We ran r²SCAN on (0001) cleavage with Os replacing Ru atoms at the fracture plane in Ru (P63/mmc, No. 194) (3.95 Os atoms/nm² (1 per 4 primitive surface cells), charge-neutral supercell, cleaved between atomic layers 2.13 Å apart) (remark: this method missed its lab check) and found that its change in the relaxed work of separation per Os atom (its segregation energy from the crystal to the new surface, negative if it embrittles) is 0.13 eV and its relative change in the relaxed work of separation (from the pure crystal's) is 1.5 %.